First-principles data

aluminum interstitial in amorphous GeS$_2$, charge state +1, E$_F$ at midgap, averaged over the lowest-energy site of each cell; r2SCAN+rVV10 on r2SCAN geometries (remark: not checked against measurements; a learned potential made the glass; the guest binds to a flaw of the glass in some cells); solution energy relative to bulk Al -2.40 eV; solution energy relative to an isolated Al atom -6.13 eV
cubic HfN (hafnium(III) nitride) (space group Fm$\bar{3}$m, #225), bound Cl–vacancy pair, with the vacancy on the Hf site,, Cl with 6 N and 4 Hf neighbors, including Hf vacancy formation, chemical potentials from gaseous Cl$_2$ for Cl and the pure element for Hf; r2SCAN+rVV10 on rescaled r2SCAN geometries (remark: not checked against measurements); solution energy without ZPE correction 4.77 eV; heat of solution with the ZPE correction calculated in r2SCAN 4.81 eV
tetragonal IrO$_2$ (iridium(IV) oxide) (space group P4$_2$/mnm, #136), oxygen-site germanium (Ge$_{O}$); PBEsol on r2SCAN geometries (remark: not checked against measurements); dissolution energy of Ge with bulk Ge and O$_2$ as reference states 5.33 eV
hexagonal Os (osmium) (space group P6$_3$/mmc, #194), substitutional gallium (Ga$_{Os}$); RPBE on r2SCAN geometries (remark: not checked against measurements); solution energy of Ga relative to bulk Ga 0.87 eV
cubic Ta (elemental tantalum) (space group Im$\bar{3}$m, #229), substitutional osmium (Os$_{Ta}$); RPBE on r2SCAN geometries (remark: not checked against measurements); solution energy of Os relative to bulk Os -1.24 eV
molybdenum interstitial in amorphous ZrO$_2$, charge 0 e, most stable site in each amorphous cell, cell-averaged; HSE06 on r2SCAN geometries (remark: not checked against measurements; a learned potential made the glass; an electronic state is unsure); solution energy relative to an isolated Mo atom -2.19 eV
cubic TiC (titanium(IV) carbide) (space group Fm$\bar{3}$m, #225), carbon-site bismuth (Bi$_{C}$); optB86b-vdW on r2SCAN geometries (remark: not checked against measurements); solution energy of Bi relative to bulk Bi and diamond 8.01 eV
N3 Nb4 (space group No. 139), silver-for-nitrogen substitution, the lowest of the inequivalent sites; RPBE on r2SCAN geometries (remark: not checked against measurements); dissolution energy of Ag with bulk Ag and N$_2$ as reference states 7.82 eV
interstitial Ni atom in organosilicate glass (SiCOH) with CH3:Si = 1:1, charge state +1, E$_F$ at midgap, averaged over the lowest-energy site of each cell; r2SCAN meta-GGA (remark: not checked against measurements; the glass is a bond-switching model); solution energy relative to bulk Ni 2.72 eV; solution energy relative to an isolated Ni atom -1.87 eV
ScAl (space group Pm-3m), Cu on Sc's site, rich limits set by the pure elements or spontaneous vacancies, ignoring other compounds; RPBE on r2SCAN geometries (remark: not checked against measurements; may not be converged with the cell's size); dissolution energy of Cu from bulk Cu (Sc-rich) 0.68 eV; dissolution energy of Cu from bulk Cu (Al-rich) -0.19 eV
Ti2AlN (space group P63/mmc), Bi on Al's site; PBEsol on r2SCAN geometries (remark: not checked against measurements); solution energy of Bi relative to bulk Bi and bulk Al 0.75 eV
tin interstitial in amorphous Ni$_{55}$W$_{45}$, starting positions at the largest voids, after relaxation, mean over sites; RPBE on r2SCAN geometries (remark: not checked against measurements; a learned potential made the glass); solution energy relative to bulk Sn 0.58 eV
PtAl2 (space group Fm-3m), Mg on Al's site; optB86b-vdW on r2SCAN geometries (remark: not checked against measurements); solution energy of Mg relative to bulk Mg and bulk Al 0.46 eV
orthorhombic RhSi (rhodium monosilicide) (space group Pnma, #62), rhodium-site iridium (Ir$_{Rh}$); r2SCAN meta-GGA (remark: not checked against measurements); solution energy of Ir relative to bulk Ir and bulk Rh 0.16 eV
NbN (space group P-6m2), Y on Nb's site, rich limits set by the pure elements or spontaneous vacancies, ignoring other compounds; RPBE on r2SCAN geometries (remark: not checked against measurements); dissolution energy of Y from bulk Y (Nb-rich) 1.23 eV; dissolution energy of Y from bulk Y (N-rich) -0.67 eV
cobalt interstitial in amorphous AlN, charge state -1, E$_F$ at midgap, averaged over the lowest-energy site of each cell; HSE06 on r2SCAN geometries (remark: not checked against measurements; a learned potential made the glass); solution energy relative to an isolated Co atom -0.86 eV
titanium interstitial in amorphous HfSiO$_4$, charge state +4, E$_F$ at midgap, averaged over the lowest-energy site of each cell; DD-PBE0 on r2SCAN geometries (remark: not checked against measurements; a learned potential made the glass); solution energy relative to an isolated Ti atom -6.38 eV
hexagonal MoC (molybdenum monocarbide) (space group P$\bar{6}$m2, #187), molybdenum-site gallium (Ga$_{Mo}$); optB86b-vdW on r2SCAN geometries (remark: not checked against measurements); solution energy of Ga relative to bulk Ga and bulk Mo 4.22 eV
hexagonal Ta$_5$N$_6$ (space group P6$_3$/mcm, #193), ruthenium in an interstitial position (Ru$_{i}$); RPBE on r2SCAN geometries (remark: not checked against measurements); solution energy of Ru relative to bulk Ru 4.45 eV
orthorhombic Ni$_2$Si (dinickel silicide) (space group Pnma, #62), nickel-site antimony (Sb$_{Ni}$), energetically preferred site among the inequivalent ones; r2SCAN meta-GGA (remark: not checked against measurements); solution energy of Sb relative to bulk Sb and bulk Ni 4.44 eV
hexagonal NbSi$_2$ (niobium disilicide) (space group P6$_2$22, #180), silicon-site iron (Fe$_{Si}$); optB86b-vdW on r2SCAN geometries (remark: not checked against measurements); solution energy of Fe relative to bulk Fe and bulk Si 1.53 eV
WN (space group Pm-3m), Zr on W's site, rich limits set by the pure elements or spontaneous vacancies, ignoring other compounds; optB86b-vdW on r2SCAN geometries (remark: not checked against measurements); dissolution energy of Zr from bulk Zr (W-rich) -0.81 eV; dissolution energy of Zr from bulk Zr (N-rich) -1.90 eV
NiSi (space group Pnma), Rh on Si's site; r2SCAN meta-GGA (remark: not checked against measurements; may not be converged with the cell's size); solution energy of Rh relative to bulk Rh and bulk Si 1.63 eV
Pd2Si (space group P-62m), Sb on Pd's site, the lowest of the inequivalent sites; optB86b-vdW on r2SCAN geometries (remark: not checked against measurements); solution energy of Sb relative to bulk Sb and bulk Pd 1.97 eV